Simulation summary

The band of the antisymmetric deformation of CH3 bonded to N (the lower in wavenumber of 2 such; 2 modes per cell) at the reacting site before the step NMe2* → NMe* + CH3* (earlier: NMe2 is adsorbed alone) on Mo(110) (clean) (slab model with a cell area of 1.1 nm²) was studied in PBEsol (remark: not checked against measurements), where its infrared intensity (per cell, field normal to the surface) equals 0.0 km/mol. The band of the umbrella of GeH3 bonded to Ir (one mode per cell) at the reacting site after the step GeH4 → GeH3* + H* on bare Ir(111) (1.0 nm² cell) was studied in rev-vdW-DF2 (remark: not checked against measurements; the product may have lower forms), where its infrared intensity (per cell, field normal to the surface) equals 100 km/mol. The band of the Si-O stretch of OH bonded to Hf and Si (one mode per cell) at the reacting site before the step O-Hf(OMe)3* + H2O → O-Hf(OH)(OMe)2* + MeOH (earlier: Hf(OMe)4 monomer binds at O-H and loses OMe as MeOH) on hydroxylated (101) face of α-cristobalite SiO2 with 4.9 OH nm⁻² present as single silanols (slab model with a cell area of 1.6 nm²) was studied in rev-vdW-DF2 (remark: not checked against measurements), where its infrared intensity (per cell, field normal to the surface) equals 72 km/mol. Within r²SCAN+rVV10, the band of the O-H stretch of hydrogen-bonded OH bonded to two Hf (the higher in wavenumber of 2 such; one mode per cell) at the reacting site after the step O-H* + MoOCl4 → O-MoOCl3* + HCl on hydroxylated monoclinic HfO2(-111), with 2.3 terminal OH and 2.3 bridging OH per nm² (1.3 nm² cell) (remark: not checked against measurements; other bonds also changed, which the equation doesn't show; the product may have lower forms) is found to have an infrared intensity (per cell, field normal to the surface) of 15 km/mol. Within PBEsol, the band of the O-H stretch of hydrogen-bonded OH bonded to In and Zn (one mode per cell) at the reacting site after the step O-H* + O-AlMe2* → (O)2AlMe* + CH4 (earlier: AlMe3 monomer binds at O-H and loses Me as CH4) on amorphous InGaZnO4 with a surface OH density of 6.9 nm⁻² (slab model with a cell area of 1.2 nm²) (remark: not checked against measurements; one small patch, and a learned potential made the glass; another conformer than in r2SCAN+rVV10; the product may have lower forms) is found to have an infrared intensity (per cell, field normal to the surface) of 8.0 km/mol. The band of the Si-Ge stretch of GeH3 bonded to Si (mixed with the motion of the slab's own bonds; 2 modes per cell) at the reacting site after the step Ge2H6(g) → GeH3* + GeH3* (at an adatom and the nearest rest atom (bare Si and bare Si)) on clean adatom-bearing Si(111)-2×2 (slab model with a cell area of 1.5 nm²) was studied in PBEsol (remark: not checked against measurements; the product may have lower forms; less sure, as it couples to atoms that were held; rough, from few k-points), where its infrared intensity (per cell, summed over both in-plane directions) equals 0.9 km/mol. The band of the Ru-C stretch of CH bonded to two C and Ru (mixed with the skeletal bend at CH bonded to two C and Ru; the lower in wavenumber of 2 such; 2 modes per cell) at the reacting site after the step RuCp2 → Ru(C5H5)* + C5H5* on Ru(0001) (clean) (slab model with a cell area of 1.0 nm²) was studied in r²SCAN+rVV10 (remark: not checked against measurements; the product may have lower forms), where its infrared intensity (per cell, field normal to the surface) equals 0.0 km/mol. The band of the symmetric C-H stretch of CH3 bonded to Si (3 modes per cell) at the reacting site after the step O-H* + SiMe3(NMe2) → O-SiMe3* + HNMe2 on β-Si3N4(0001) functionalized with OH at 6.0/nm² and NH at 6.0/nm² (slab model with a cell area of 1.5 nm²) was studied in PBEsol (remark: not checked against measurements; the product may have lower forms), where its infrared intensity (per cell, field normal to the surface) equals 2.2 km/mol.